Simulation summary

gaseous MoF3, name: molybdenum trifluoride / binary-encounter-Bethe (BEB) theory on G0W0 levels//ωB97X-D3(BJ) (remark: not checked against measurements) / σ<sub>max</sub> (total electron-impact ionization): 8.33 Å² / E(σ<sub>max</sub>) for electron-impact ionization: 104 eV
gaseous AlMe3(OMe2), name: (dimethyl ether)trimethylaluminium / binary-encounter-Bethe (BEB) theory on Hartree-Fock orbitals with an ωB97M-V threshold (remark: this method missed its lab check) / σ<sub>max</sub> (total electron-impact ionization): 19.7 Å²
gaseous GaCl(NMe2), name: chloro(dimethylamido)gallium / binary-encounter-Bethe (BEB) theory on G0W0 levels//ωB97X-D3(BJ) (remark: this method missed its lab check) / σ<sub>max</sub> (total electron-impact ionization): 15.1 Å²
gaseous Al(OMe)3, name: trimethoxoaluminium / binary-encounter-Bethe (BEB) theory on G0W0 levels//ωB97X-D3(BJ) (remark: this method missed its lab check) / σ<sub>max</sub> (total electron-impact ionization): 17.0 Å²
gaseous HCl, name: hydrogen chloride / binary-encounter-Bethe (BEB) theory on Hartree-Fock orbitals with an ωB97M-V threshold (remark: this method missed its lab check) / σ<sub>max</sub> (total electron-impact ionization): 3.73 Å²
gaseous AuBr2, name: gold dibromide / binary-encounter-Bethe (BEB) theory on G0W0 levels//ωB97X-D3(BJ) (remark: not checked against measurements) / σ<sub>max</sub> (total electron-impact ionization): 14.6 Å² / E(σ<sub>max</sub>) for electron-impact ionization: 66 eV
gaseous WO2(OH)2, name: dihydroxodioxotungsten / binary-encounter-Bethe (BEB) theory on G0W0 levels//ωB97X-D3(BJ) (remark: not checked against measurements) / σ<sub>max</sub> (total electron-impact ionization): 11.3 Å² / E(σ<sub>max</sub>) for electron-impact ionization: 94 eV
gaseous Hf(EtCp), name: (ethylcyclopentadienyl)hafnium / binary-encounter-Bethe (BEB) theory on G0W0 levels//ωB97X-D3(BJ) (remark: not checked against measurements) / σ<sub>max</sub> (total electron-impact ionization): 24.9 Å² / E(σ<sub>max</sub>) for electron-impact ionization: 63 eV
gaseous Rh(chd), name: (1,3-cyclohexadiene)rhodium / binary-encounter-Bethe (BEB) theory on G0W0 levels//ωB97X-D3(BJ) (remark: not checked against measurements) / σ<sub>max</sub> (total electron-impact ionization): 25.4 Å² / E(σ<sub>max</sub>) for electron-impact ionization: 69 eV
gaseous ScCl3(py), name: trichloro(pyridine)scandium / binary-encounter-Bethe (BEB) theory on G0W0 levels//ωB97X-D3(BJ) (remark: not checked against measurements) / σ<sub>max</sub> (total electron-impact ionization): 26.5 Å² / E(σ<sub>max</sub>) for electron-impact ionization: 72 eV
gaseous BCl2(OMe), name: dichloro(methoxy)borane / binary-encounter-Bethe (BEB) theory on Hartree-Fock orbitals with an ωB97M-V threshold (remark: this method missed its lab check) / σ<sub>max</sub> (total electron-impact ionization): 11.4 Å²
gaseous GaCp3, name: tris(cyclopentadienyl)gallium / binary-encounter-Bethe (BEB) theory on Hartree-Fock orbitals with an ωB97M-V threshold (remark: this method missed its lab check) / σ<sub>max</sub> (total electron-impact ionization): 35.6 Å²
gaseous Hf(NMe2)4, name: tetrakis(dimethylamido)hafnium (TDMAH) / binary-encounter-Bethe (BEB) theory on G0W0 levels//ωB97X-D3(BJ) (remark: not checked against measurements) / σ<sub>max</sub> (total electron-impact ionization): 40.8 Å² / E(σ<sub>max</sub>) for electron-impact ionization: 72 eV
gaseous Au(PF3), name: (trifluorophosphine)gold / binary-encounter-Bethe (BEB) theory on G0W0 levels//ωB97X-D3(BJ) (remark: not checked against measurements) / σ<sub>max</sub> (total electron-impact ionization): 12.6 Å² / E(σ<sub>max</sub>) for electron-impact ionization: 90 eV
gaseous SiBr(NMe2)2, name: bromobis(dimethylamido)silicon / binary-encounter-Bethe (BEB) theory on G0W0 levels//ωB97X-D3(BJ) (remark: this method missed its lab check) / σ<sub>max</sub> (total electron-impact ionization): 24.9 Å²
gaseous GeF2(NH2), name: amidodifluorogermanium / binary-encounter-Bethe (BEB) theory on G0W0 levels//ωB97X-D3(BJ) (remark: this method missed its lab check) / σ<sub>max</sub> (total electron-impact ionization): 7.91 Å²